First-principles data

Formula	System	Method	Remark	ΔE_sol (free gas → lowest-energy site, negative if exothermic, median over 5 cells) [eV]
amorphous SiO2	one NH3 molecule	PBE0-D3(BJ) on r²SCAN+rVV10 geometries	not checked against measurements; a learned potential made the glass	-0.72